First-principles data

crystal & symmetry & system & method & result \\
\hline
HfRhNiZn & I-4m2 & Mo substituting for Hf, 1 in 8 & r²SCAN+SOC & substitution energy E_sub 2.06 eV \\
Fe2Ge & - & slab model of the (110) surface, about 11 Å thick, with cobalt in place of the outermost iron & BEEF-vdW & electronic DOS in a window of about ±0.2 eV centered on the Fermi energy 0.938 states/eV per atom; electron spin polarization in an energy window around E_F -54.23 %; maximum site-projected spin moment 2.297 Bohr magnetons \\